{"compound": "tetragonal TiSrO3", "system": "V_Sr-H_i pair, charge 0, spin 1/2, about C1 symmetry, nucleus: Sr with 12 O at 2.56 to 2.93 Å, 2.93 Å from the atom with the most spin", "method": "r2SCAN on HSE06 geometries", "remark": "this charge is never the stable one; some of the distortion may be the host's own; the isotropic part lacks core polarization", "isotropic ⁸⁷Sr hyperfine coupling constant [MHz]": 4.23, "⁸⁷Sr anisotropic hyperfine coupling b (A∥ = a + 2b) [MHz]": -0.12}